DFT results

Compound  Space group  Method  Formation energy per atom [eV/atom]
hexagonal RbLaEuF$_{6}$  P$\bar{6}$  r2SCAN  -4.03